Compound, Symmetry, Case, Theory, Remark, Result
reactant complex of the gas-phase ligand exchange Pt(MeCp)(CH3)3 + AlH3 → PtH(MeCp)(CH3)2 + AlH2(CH3), -, multiplicity: singlet, ωB97M-V//ωB97X-D3(BJ), not checked against measurements, relative enthalpy ΔH at 298 K (isolated reactants taken as zero) -66.0 kJ mol⁻¹
180° domain wall on (010) in ferroelectric orthorhombic Pca2_1 ZrO2 with Y substituted for Zr at the wall, -, "tetragonal order retained and polar layers in registry across the DW, defect charge -1, site (0, 0, 0) of the nonpolar reference cell, 1 defect/54 Å² of DW", r2SCAN+rVV10, -, "shortest Y bond length at the most stable site at the domain wall 2.20 angstrom; Bader partial charge of the yttrium atom at its most favorable site at the domain wall 2.25 e; smallest Y bond length, lower-energy domain 2.16 angstrom; Bader charge on Y in the energetically favoured domain 2.25 e"
"aqueous cleavage of the Si-C bond of Si(OH)3-CH2Cl (a cluster model of a low-k film, as made or after a plasma) by HF2⁻", -, "1 M etchant, 3 more waters treated explicitly, associative channel", ωB97M-V/SMD//B3LYP-D4, this method missed its lab check, Gibbs free energy of activation ΔG‡ at 25 °C for the greatest climb from the reactants or any previously reached minimum 128.2 kJ mol⁻¹; log10 of the Eyring rate constant per bond (s⁻¹) at 25 °C and 1 M etchant -9.7; per-bond log_10(k_TST/L mol⁻¹ s⁻¹) at 25 °C in the dilute limit -9.7
gas-phase reaction PEt3 + HF → PEt2F + C2H6, -, -, r2SCAN-D4//PBE0-D3(BJ), -, "heat of reaction at 298 K (ΔH, negative if exothermic) -66.7 kJ mol⁻¹"
wz-Al0.67Sc0.33N with a cation-site Lu concentration of 4.17%, -, "zero stress, single Al30Sc16Lu2N48 SQS, monodomain state", HSE06, not checked against measurements, elastic stiffness coefficient c11 (Voigt notation) 304 GPa; elastic stiffness coefficient c12 (Voigt notation) 150 GPa; elastic stiffness coefficient c13 (Voigt notation) 134 GPa; elastic stiffness coefficient c33 (Voigt notation) 194 GPa; elastic stiffness coefficient c44 (Voigt notation) 104 GPa
surface step BHOC(CH3)(CHC(CH3)(O))* → BOC(CH3)(CHC(CH3)(O))* + H* on the Mo(321) surface, -, -, r2SCAN+rVV10//rev-vdW-DF2, the same calculation in rev-vdW-DF2 missed its lab check, "forward barrier Ea,fwd, referenced to the adsorbed reactant 0.20 eV"
β-Ga2O3, C2/m, "interstitial H next to interstitial O, charge -1, atom: Ga with 5 O at 1.88 to 1.94 Å, 1.9 Å from the defect", HSE06 ΔSCF on r2SCAN geometries, "such values missed their lab check, which had only other elements", ΔEB(Ga 2p) relative to the same site in the perfect lattice -0.83 eV; Ga 2p core-level binding energy shift relative to the average over Ga sites in the perfect crystal -0.79 eV
gas-phase dissociation ZnMe(NiPr2) → ZnMe + NiPr2, -, -, B2GP-PLYP-D3(BJ)//ωB97X-D3(BJ), not checked against measurements, BDE(0 K) 3.14 eV